Computed values

MgFeCr4O8 [Imm2], neutral Cr vacancy (site 2 of 2), 28-atom cell by PBEsol => average DOS within approximately ±0.4 eV of the Fermi level 0.401 states/eV per atom, spin polarization around the Fermi energy 1.40 %, max. atomic spin moment ms 3.457 μB
intermetallic TaW₈ [I4/mmm] by optPBE-vdW (remark: doubtful) => average DOS within approximately ±0.4 eV of the Fermi level 0.465 states/eV per atom
Mg₂BN₂Br(010) [C2/c], 9.9 Å film by LAK (remark: doubtful: it includes the strain energy of another functional's geometry) => E_surf 0.87 J m-2
ilmenite ZnSnO₃, tungsten on the zinc site, 1 in 8 by HSE06 => substitution energy 2.55 eV